[HISS] an O vacancy with added N near the interface of amorphous HfO2 on amorphous InGaZn4O7, 2.7 Å into the amorphous InGaZn4O7 from interface 1 (remark: one site in one model; a metastable level in HSE06; the glass itself may hold the carrier; includes a wider rearrangement of the stack; the same calculation in HSE06 missed its lab check): transition level above valence band of amorphous InGaZn4O7 (+2/+1) = 2.83 eV
[HSE06] Hf_Zn with added H near the a-Al2O3/a-InGaZn4O7 interface, 2.3 Å into the amorphous InGaZn4O7 from interface 1 (remark: one site in one model; one charge is only metastable; the glass itself may hold the carrier; this method missed its lab check): transition level above valence band of amorphous InGaZn4O7 (+3/+2) = 2.64 eV